Simulation summary

At the r²SCAN+rVV10 level, a surface N atom (bonded to 3 Al, and to Al of the adsorbate; 1.6 Å below the adsorbate-free surface's top heavy atom) beside the adsorbed product of the step N-H* + N-AlEt2* → (N)2AlEt* + C2H6 (earlier: AlEt3 monomer binds at N-H and loses Et as C2H6) on AlN(10-10) with one NH2 adsorbed at each top-layer Al site and one H at each top-layer N site (θ = 1.08 nm⁻²) (remark: the product may have lower forms) shows a N-Al bond length (min) of 1.88 Å, a largest bond length d(N–Al) of 1.93 Å and a nitrogen–aluminum bond distance to the adsorbate of 2.03 Å.